r2SCAN gives ordered Mg0.25Hg0.75O (space group No. 215) a wavenumber of the lowest-lying optical phonon at the Brillouin zone centre (negative if imaginary) of 27.83 cm-1.

PET-OMAD-S (machine-learned potential) predicts that BeAg2GeTe4 (space group No. 121) has a wavenumber of the lowest-lying optical phonon at the Brillouin zone centre (negative if imaginary) of 44.72 cm-1.

HSE06 gives In2Al2PAs3 (space group No. 115) (-1% biaxial strain in the (110) plane) a wavenumber of the lowest-lying optical phonon at the Brillouin zone centre (negative if imaginary) of 60.22 cm-1.

PBEsol gives HfCo2Ga (space group Fm-3m) (-1% uniaxial strain along [111]) a wavenumber of the lowest-lying optical phonon at the Brillouin zone centre (negative if imaginary) of 190.8 cm-1.

HSE06 predicts that ZnNi2Sb (space group No. 225) has a wavenumber of the lowest-lying optical phonon at the Brillouin zone centre (negative if imaginary) of 116.6 cm-1.

BLYP predicts that Ba2MgSe2Cl2 (space group No. 139) has a wavenumber of the lowest-lying optical phonon at the Brillouin zone centre (negative if imaginary) of -67.94 cm-1, a mean high-frequency relative permittivity of 4.080, a direction-averaged n(0) of 2.020 and an optical anisotropy Δn (ne − no) of -0.134.

HSEsol predicts that LaPtSn (space group No. 187) (-3.6% biaxial strain in the (11-20) plane, other dimensions held) has a wavenumber of the lowest-lying optical phonon at the Brillouin zone centre (negative if imaginary) of 91.81 cm-1.

PBEsol gives NaLiAu2F8 (space group No. 12) (+3.6% biaxial strain in the (001) plane) (remark: doubtful: two programs disagree under PBEsol) a wavenumber of the lowest-lying optical phonon at the Brillouin zone centre (negative if imaginary) of -104.1 cm-1.